Crystal	Symmetry	Case	Functional	Remark	Substitutional energy [eV]
LiBGeO₄	#82	Mg substituting for Li (MgLi), -1.2% (001) epitaxial strain, dopant fraction 1/8	PET-OMAD-S (machine-learned potential)	-	-0.28
NbSi₅C₆	#156	P substituting for C (PC) (site 4 of 6), substitution level 1/24	GGA-PBEsol	-	1.42
Sn₂Si₃Ge₅	#8	In substituting for Sn (InSn) (site 2 of 2), substitution level 1/6	DFT-LDA	doubtful: it includes the strain energy of another functional's geometry	0.26
In₅Al₃P₄As₄	#1	Cd substituting for In (CdIn) (site 2 of 5), substitution level 1/10	GGA-PBEsol	-	0.74
TiRu₃O₈	#65	Cl substituting for O (ClO) (site 3 of 3), substitution level 1/16	GGA-PBEsol	-	2.35
GaAlAs₂	#1	Si substituting for Ga (SiGa) (site 1 of 3), substitution level 1/6	DFT-LDA	doubtful	1.25
Ga₅AlAs₆	#146	C substituting for As (CAs) (site 4 of 4), substitution level 1/12	MACE-MPA-0 (machine-learned potential)	-	2.49
TiWN₂	#187	Bi substituting for W (BiW), substitution level 1/9	MACE-MPA-0 (machine-learned potential)	-	5.71
SnSi₇	#156	In substituting for Si (InSi) (site 1 of 7), substitution level 1/28	rSCAN	doubtful: it includes the strain energy of another functional's geometry	0.87
PtCuAl₄	#97	Si substituting for Al (SiAl), substitution level 1/16	GGA-PBE	doubtful: it includes the strain energy of another functional's geometry	0.43
Si3C2Ge	P3m1	Sb substituting for Ge, 1 in 4	PET-OMat-S (machine-learned potential)	-	1.63
VO	#166	Mo substituting for vanadium (Mo_V), substitution level 1/16	GGA-PBE	-	2.76
AgTa₂Sb₃	#115	Pt substituting for Ag (PtAg), substitution level 1/4	SevenNet-l3i5 (machine-learned potential)	-	-1.30
Zn3Al2SnO8	Cm	Ga substituting for Al (site 2 of 2), 1 in 4	SevenNet-l3i5 (machine-learned potential)	-	2.82
TiBr₃	-	Pb substituting for Ti (PbTi) in a sheet, substitution level 1/8	r2SCAN meta-GGA	doubtful: it includes the strain energy of another functional's geometry	1.33
B1 ZrN	-	B substituting for N (BN), substitution level 1/16	rVV10	doubtful	2.10
In₂GaSb₃	#156	Hf substituting for In (HfIn) (site 2 of 2), substitution level 1/8	GGA-PBEsol	-	1.19
W3MoO12	P4	Ta substituting for W (site 3 of 3), 1 in 6	PET-OMAD-S (machine-learned potential)	-	-0.82
GaAlP₂	#115	Cd substituting for Al (CdAl), substitution level 1/8	PET-OMAD-S (machine-learned potential)	-	1.66
Hf₂TiN₃	#139	Zr substituting for Hf (ZrHf), substitution level 1/10	PET-MAD-S 1.6 (machine-learned potential)	-	-0.03
W₂SSe₃	#187	I substituting for Se (ISe) (site 3 of 3), substitution level 1/18	r2SCAN+D3(BJ)	-	2.02
InScO₃	#161	Pb substituting for In (PbIn), substitution level 1/8	PET-OMat-S (machine-learned potential)	-	2.16
Al₂PAs	#115	S substituting for As (SAs), substitution level 1/8	rev-vdW-DF2	-	-0.11
fcc Ni	-	substitutional Pd atom (PdNi), substitution level 1/27	RPBE	doubtful: it includes the strain energy of another functional's geometry	0.20